Simulation summary

tetragonal Ca₃Ag₂Si in P4/mmm
functional: PBEsol
formation energy: -0.32 eV per atom

tetragonal Yb₂ScInO in P4/mmm
functional: r2SCAN+rVV10
formation energy: -1.67 eV per atom

monoclinic Ag₂ZnSiS₂TeSe in Cm
functional: LDA
formation energy: -0.36 eV per atom

BeHg2Se2Te in Imm2
functional: PBEsol
formation energy: -0.31 eV per atom